Calculated properties

Compound, Symmetry, Method, Remark, "E_mix (ref. Ru3ZnSi2 and Ru3ZnGe2, both P4/mmm) [meV/atom]"
Ru3ZnSiGe, "I4/mmm, no. 139", vdW-DF-cx, doubtful: it includes the strain energy of another functional's geometry, 13.92